With r²SCAN, we obtain for Co4RhIr3 (space group C2/m) a zz component of the Rh electric-field-gradient tensor in its principal axis system of 1.92 ×10²¹ V/m².
With r2SCAN with spin–orbit coupling, we obtain for YFe₂Co₉ (space group P4/mbm, No. 127) a magneto-crystalline anisotropy energy density K_MCA of -0.70 MJ/m³ and a MAE of -0.059 meV per magnetic atom.
Calculations on BaPt₂Cu (space group R-3m, No. 166) with r²SCAN yield a T_vis of a 10 nm film of 41 %.
Calculations on the BiI₃(0001)/InS(010) interface with r2SCAN+rVV10 with HSE06 band edges yield a conduction band step from InS to BiI₃ of -0.12 eV.
Calculations on ordered W₀.₇₅Mo₀.₂₅Se₂ (space group P-6m2, No. 187) with HSE06 with spin–orbit coupling yield a thermopower of the undoped material at 600 K assuming DOS-proportional scattering of 110 μV K⁻¹.
Calculations on Rb₂CuFeCl₆ (space group Fm-3m, No. 225) with r2SCAN with spin–orbit coupling yield a magneto-crystalline anisotropy energy density K_MCA of -0.031 MJ/m³ and a MAE of -0.046 meV per magnetic atom.
Calculations on Ba₄Mn₂O₇ (space group Cmce, No. 64) with r2SCAN with spin–orbit coupling yield a manganese orbital moment m_orb for S ∥ c of -0.011 μ_B and a Mn orbital moment for magnetization along the b axis of -0.009 μ_B.
Calculations on Pr substituting for Ba in BaSi(PO₄)₂ (space group C2/m, No. 12) with r2SCAN with HSE06 band edges yield a zero-phonon line for hole capture in charge state 0 of 5.48 eV, a relaxation energy E_rel (hole capture, initial charge 0) of 0.84 eV, an avg. phonon energy (h⁺ capture at q = 0) of 79 meV, a lower bound on the Huang–Rhys factor S for hole capture in charge state 0 of 10.7, a classical barrier for nonradiative hole capture in charge state 0 of 6.40 eV and a luminescence band maximum for radiative capture of a hole by the defect with charge 0 of 4.64 eV.
With r2SCAN with HSE06 band edges, we obtain for Mo substituting for vanadium in columbite-type zinc metavanadate (remark: further charges may be stable) an E_CBM - E(0/1+) of 0.66 eV.
With r²SCAN, we obtain for ErAcNpO6 (space group P-31c) (remark: 4f levels left out) a formation energy per atom including spin-orbit coupling of -3.570 eV atom⁻¹.
With r²SCAN, we obtain for Y₃Al₃Si (space group Imm2, No. 44) a resistivity–mean free path product along the worst axis of 68.6 ×10⁻¹⁶ Ω m².
With r²SCAN, we obtain for Cu2InAlSe3S (space group P1) a u_rms(S) along a at 298 K of 0.097 Å, a b-axis RMS displacement of S at 298 K of 0.100 Å and an rms thermal displacement of S atoms parallel to c at 298 K of 0.094 Å.
Calculations on amorphous 33.3Bi₂O₃–66.7SiO₂ (mol%) with r²SCAN (remark: a learned potential made the glass) yield a static relative permittivity of 13.961.
With r2SCAN+rVV10 with HSE06 band edges, we obtain for Nb substituting for vanadium in V₂O₅ (vanadium pentoxide) (space group Pnma, No. 62) (Wyckoff 4c, x = 0.37, y = 0.25, z = 0.02, at equilibrium with the competing phases the host would decompose into) an energy of defect formation with the Fermi level at the gap centre of 0.87 eV.
With r²SCAN, we obtain for Sc₂Pt₂Au (space group P4/mbm, No. 127) a zz component of the Au electric-field-gradient tensor in its principal axis system of 27.9 ×10²¹ V/m², an Au-site field-gradient asymmetry parameter of 0.00, an Au NQCC (absolute value) of 368 MHz and a highest Au NQR frequency of 184 MHz.
Calculations on FeNpBr6 (space group P-31m) with r2SCAN+U+rVV10 yield an electron occupation of the 3d subshell per iron atom of 6.2, a centroid of the occupied Fe 3d PDOS (E_VBM = 0) of -4.07 eV, an electron occupation of the 6d subshell per neptunium atom of 2.2, an electron occupation of the 5f subshell per neptunium atom of 3.9, a centroid of the occupied Np 5f PDOS (E_VBM = 0) of -0.64 eV and an electron occupation of the 4p subshell per bromine atom of 5.3.